According to DFT-PBEsol, triclinic La3YS8 [P1] has a calculated density of 4.343 g/cc, a mean nearest-neighbour distance of 2.557 Å, a lattice parameter a of 4.821 Å, a b of 8.244 Å, a unit cell dimension c of 8.419 Å and a La-site bond length averaged over the 7 nearest neighbours of 2.906 Å. According to DFT-PBEsol, trigonal ZnNiSb2 [P-3m1] (on the lattice of AuNiSb2) has a resistivity ρ at 300 K of 18.9 μΩ·cm.